DFT results

Formula & Space group & System & Method & Work function φ [eV] & expt. \\
\hline
BiSb$_2$Te$_4$ & R-3m, rhombohedral & (0001) surface plane & r2SCAN+rVV10 & 4.38 & - \\
Au$_2$Bi$_2$Cs & C2/m, monoclinic & (103) surface plane & r2SCAN+rVV10 & 3.41 & - \\
Ge$_2$MgY$_2$ & P4/mbm, tetragonal & (301) surface plane & DFT (r2SCAN) & 3.59 & - \\
LaPdSb$_2$ & P4/nmm, tetragonal & (112) surface plane & DFT (r2SCAN) & 3.97 & - \\
Zr6ZnO & P-1 & (1-11) surface & DFT (r2SCAN) & 3.67 & - \\
cubic perovskite BaMoO3 & Pm-3m & (110) surface & DFT (r2SCAN) & 3.72 & - \\
O$_{12}$SnV$_6$ & R-3, rhombohedral & (01-12) surface plane & DFT (r2SCAN) & 5.01 & - \\
Bi$_2$SrZn & I4/mmm, tetragonal & (105) surface plane & DFT-PBEsol & 3.67 & - \\
joséite-A (Bi$_4$S$_2$Te) & - & (10-11) surface plane & r2SCAN+D4 & 4.42 & - \\
face-centered cubic magnesium & - & (001) surface plane & DFT (r2SCAN) & 3.68 & Mg (hcp, P63/mmc): work function = 3.66 eV \\
Ge$_6$MoTi$_2$ & C222, orthorhombic & (021) surface plane & DFT (r2SCAN) & 4.60 & - \\
La3Pt8Ga3 & Immm & (130) surface & r2SCAN+rVV10 & 3.91 & - \\
PrMnGe & P4/nmm & (001) surface & DFT (r2SCAN) & 2.50 & - \\
tetragonal Mo5Si3 & I4/mcm & (211) surface & DFT (r2SCAN) & 4.56 & - \\
Ga$_2$MoTi$_3$ & P-3m1, trigonal & (10-10) surface plane & DFT (r2SCAN) & 3.98 & - \\
Hf2CuN & Cmcm & (010) surface & DFT-PBEsol & 4.70 & - \\
Pd$_2$Ti & I4/mmm, tetragonal & (112) surface plane & DFT (r2SCAN) & 4.09 & - \\
HoRh$_2$Sn & I4/mmm, tetragonal & (112) surface plane & DFT (r2SCAN) & 3.79 & - \\
BiO$_2$Sc$_2$ & I4/mmm, tetragonal & (101) surface plane & DFT-PBEsol & 4.01 & - \\
HgMoN2 & P63/mmc & (10-12) surface & r2SCAN+rVV10 & 4.62 & - \\
Nb$_4$RuTa$_4$ & C2/m, monoclinic & (110) surface plane & DFT (r2SCAN) & 3.78 & - \\
Co3Ir5 & C2/c & (221) surface & DFT (r2SCAN) & 5.14 & - \\
VWZr & Imma, orthorhombic & (031) surface plane & DFT (r2SCAN) & 3.59 & - \\
Hf3P & P42/n & (211) surface & DFT (r2SCAN) & 3.93 & - \\